Computed values

two-layer pseudowollastonite (CaSiO3) (C2/c), In substituting for Ca (site 2 of 2), 1 in 6 by GGA-PBEsol (remark: doubtful: two programs disagree under PBEsol) -> largest spin moment on one atom 0.230 μB